Q: What does r2SCAN give for P substituting for Al at the Σ5 (310)[001] symmetric tilt grain boundary in θ-CuAl2 (solute concentration per unit boundary area: 1.1 nm⁻²) (remark: not checked against measurements; may include another fault beside the boundary)?
A: The segregation energy relative to the equivalent site in bulk CuAl2 (negative if bound), most stable site is -0.51 eV.